| compound | space group | method | result |
|---|---|---|---|
| (332) tetragonal HgTh2 surface | I4/mcm | r2SCAN+rVV10 | vacuum work function 3.61 eV |
| orthorhombic Ni2Re | Immm | r2SCAN meta-GGA | mass density 14.28 g cm⁻³; signed distance to the hull of all other phases (positive above) 61 meV per atom; cohesive energy per atom 5.61 eV per atom; Fermi-level density of states 0.42 per eV per atom |
| orthorhombic HfNZr2 | Cmc2_1 | r2SCAN meta-GGA | RMS Fermi velocity v_F,rms 2.73 10⁵ m/s; plasma frequency along the a axis 3.26 eV; plasma energy along the b direction 1.61 eV; ħω_p,c 2.48 eV |
| (171) orthorhombic CuGe4Hf2 surface | Cmcm | r2SCAN+rVV10 | γ_surf 1.66 J m-2 |